Q: What does CCSD(T)//ωB97X-D3(BJ) give for the protonolysis reaction WOFI3(g) + HI(g) → WOI4(g) + HF(g) (remark: the same calculation in ωB97M-V missed its lab check on activation energies; its basis overbinds saddles with such heavy atoms, so the barrier is probably too low)?
A: The singlet TS enthalpy relative to isolated reactants (T = 298 K) is 39.3 kJ/mol.

Task: estimate the r²SCAN-D4//ωB97X-D3(BJ) result for the silylation channel of the gas-phase YCl3 + Si2Cl6 reaction leading to Y(SiCl3)Cl2 + SiCl4 (remark: not checked against measurements; the saddle lies below the separated products).
Answer: singlet TS enthalpy relative to isolated reactants (T = 298 K) 58.6 kJ/mol

Q: What does ωB97M-V//ωB97X-D3(BJ) give for the gas-phase OA reaction Ir(hfac)(CO) + CH3CH2I ⟶ Ir(C2H5)(hfac)I(CO) (hfac: hexafluoroacetylacetonate) (remark: this method missed its lab check on activation energies; backside and radical paths weren't searched)?
A: The singlet TS enthalpy relative to isolated reactants (T = 298 K) is -64.7 kJ/mol.

Q: What does PW6B95-D3(BJ)//ωB97X-D3(BJ) give for the gas-phase oxidative-addition pathway from RhCl(CO)2 + PH3 to RhH(PH2)Cl(CO)2 (remark: the same calculation in ωB97M-V missed its lab check on activation energies)?
A: The singlet TS enthalpy relative to isolated reactants (T = 298 K) is -35.4 kJ/mol.